polar Pca2₁ ZrO2 containing Ca on 6.25% of cation sites together with compensating O-site vacancies on 3.12% of O sites, clamped to the polar phase's (001) plane at -2% biaxial strain, in its own lowest orientation, one quasi-random Zr30Ca2O62 cell
functional: r²SCAN+rVV10
effective coordination of Ca atoms: 6.8
average bond length of Ca: 2.355 angstrom
effective coordination of Zr atoms: 6.6
average bond length of Zr: 2.132 angstrom
effective coordination of O atoms: 3.4
average bond length of O: 2.139 angstrom

NaCl-type CaO with 8 Sr substituted for Ca per 16 formula units, one quasi-random cell, stress-free, space group P1
functional: r²SCAN+rVV10
remark: not checked against measurements
Ca-site ECoN: 6
maximum atomic displacement of Ca relative to its ideal position: 0.06 angstrom
maximum atomic displacement of O relative to its ideal position: 0.12 angstrom